compound; case; method; remark; Gibbs energy barrier at 25 °C (largest rise from the reactants or any minimum reached first) [kJ/mol]; log10 of the Eyring rate per bond in s⁻¹ (25 °C, 1 mol/L of preassociated etchant)
reaction of HF and H₃O⁺ with GeH(GeH₃)₂-GeH₃ in water breaking the Ge-Ge bond (cluster model of Ge); 3 additional explicit waters, 1 M preassociated etchant, dissociative mechanism; LC-ωPBE-D3(BJ)/SMD//B3LYP-D4; "this method missed its lab check; ωB97M-V's barriers for Ge and SiGe are far above those from measured etch rates"; 175.2; -17.9